We ran GGA-PBE on the magnesium zinc oxide MgZn₅O₆ in Cm, monoclinic (-2.4% biaxial strain parallel to (001)) and found that its calculated band gap E_g is 1.03 eV.

When VSiC₂ in P3m1, trigonal is calculated with PET-OMat-S (machine-learned potential), the lowest zone-center optical phonon frequency (negative if imaginary) is 67.18 cm⁻¹.

We ran LDA on Ti₂Ru₂AsP in P6̄, hexagonal (constrained to the Hf₂Ru₂AsP lattice) and found that its ⟨d_NN⟩ is 2.485 Å and its mean Ti-site bond distance (CN = 15) is 2.962 Å.

When TaTiN2 in Amm2 is calculated with MACE-MPA-0 (machine-learned potential), the volume is 10.3 Å³/atom.

When intermetallic TiWAl₂ in Pmmm, orthorhombic ([001]–[010] shear strain: +6.75%) is calculated with r²SCAN, the calculated band gap E_g is 0.00 eV.

When Hf2W2NbN5 in Cm is calculated with PET-OMat-S (machine-learned potential), the volume is 11.1 Å³/atom.

When the hafnium zirconium niobium oxide Hf₂ZrNbO₈ in Pmm2, orthorhombic is calculated with MACE-MPA-0 (machine-learned potential), the lowest zone-center optical phonon frequency (negative if imaginary) is -57.16 cm⁻¹.

When the cobalt platinum palladium silicide CoPt₂PdSi₄ in Pm, monoclinic (-1% biaxial strain parallel to (100)) is calculated with PET-OMat-S (machine-learned potential), the elastic strain energy is 2.250 meV/atom and the mean in-plane normal stress in the tension-positive convention is -2.515 GPa.